First-principles data

(101) surface of α-cristobalite SiO<sub>2</sub> with a single-silanol density of 4.9 nm⁻², C atom (in CH3Cl3Ta; bonded to 3 H and Ta) of the adsorbed product of the step O-TaCl4* + AlMe3 → O-TaMeCl3* + AlMe2Cl (earlier: TaCl5 binds at O-H and loses Cl as HCl), 0.61 nm⁻² coverage by HSE06 ΔSCF on r2SCAN+rVV10 geometries (remark: not checked against measurements; the product may have lower forms) → core-level C 1s binding-energy shift (relative to C bonded to 3 H and Al in gaseous AlMe3) 0.22 eV
(-111)-oriented monoclinic HfO<sub>2</sub> after surface hydroxylation (2.3 × 10¹⁴ terminal and 2.3 × 10¹⁴ bridging OH groups/cm²), C atom (bonded to 3 H and N; one of 10 alike) of intact adsorbed Ta(NMe2)5, 0.76 nm⁻² coverage by HSE06 ΔSCF on r2SCAN+rVV10 geometries (remark: not checked against measurements; at best metastable, as a reacted form is lower) → core-level C 1s binding-energy shift (relative to C bonded to 3 H and N in gaseous Ta(NMe2)5) -0.66 eV
bare Ru(0001), C atom (bonded to 3 H and C) of intact adsorbed EtCOOH, coverage 0.99 per nm² by PBEsol ΔSCF on r2SCAN+rVV10 geometries (remark: not checked against measurements; the hole is probably overscreened in this small cell) → core-level C 1s binding-energy shift (relative to C bonded to 3 H and C in gaseous EtCOOH, after adding the adsorbate-free surface's work function) -0.42 eV
Mo(110), with half a layer of O in threefold hollows (2×1), C atom (bonded to 3 H and Si; one of 3 alike) of intact adsorbed SiHMe3, coverage 0.89 per nm² by r2SCAN ΔSCF on r2SCAN+rVV10 geometries (remark: not checked against measurements; at best metastable, as a reacted form is lower; the hole is probably overscreened in this small cell) → core-level C 1s binding-energy shift (relative to C bonded to 3 H and Si in gaseous SiHMe3, after adding the adsorbate-free surface's work function) -0.60 eV, final-state (screening) part of the C 1s shift (relative to C bonded to 3 H and Si in gaseous SiHMe3, after adding the adsorbate-free surface's work function) -1.64 eV
amorphous InGaZnO4 with 6.9 OH per nm², C atom (bonded to H and 2 C) of intact adsorbed hexafluoroacetylacetone (enol), coverage 0.86 per nm² by HSE06 ΔSCF on r2SCAN+rVV10 geometries (remark: not checked against measurements; one small patch, and a learned potential made the glass; the surface is metastable, as it has a lower form; at best metastable, as a reacted form is lower; a bond of the surface opens) → core-level C 1s binding-energy shift (relative to C bonded to H and 2 C in gaseous Hhfac) -2.16 eV
bare α-Al2O3(0001), C atom (bonded to H and 2 C, and to Al of the surface) of intact adsorbed pyrrole, coverage 0.73 per nm² by PBEsol ΔSCF on r2SCAN+rVV10 geometries (remark: not checked against measurements) → core-level C 1s binding-energy shift (relative to C bonded to H and 2 C in gaseous pyrrole) 0.37 eV